Si(100)-(2×1):H with one H on each dimer atom, etch step H2O2(g) → H2O (near the surface, with no covalent bond to it) + O (on its neighbour Ge and a further Si), with the surface's Ge-Si parted (the first reaction of H2O2 near the Si-Ge back bond of (*Ge)(*Si)(*SiH)SiH; Ge in place of one of the site's Si neighbours), 1.18 nm² surface cell | r2SCAN+rVV10 (remark: not checked against measurements) | E_ads of the reactant prior to reaction (more negative = stronger binding): -0.28 eV | reaction energy ΔEr from the isolated reactants to the product: -4.20 eV
α-cristobalite SiO2(101) with 4.9 single silanols per nm², etch step (*O)2SiF2 + PF3(g) → (*O)SiF3 + *OPF2 (PF3 breaking the Si-O back bond; once the site has reacted with 1 HF), 1.63 nm² cell | RPBE//r2SCAN+rVV10 (remark: not checked against measurements) | E_ads = E(surface + reactant) − E(surface) − E(reactant): 0.13 eV | energy of the product state with respect to the non-interacting reactants: 1.40 eV | relative energy of the product at the best site found (separated reactants as zero): 0.98 eV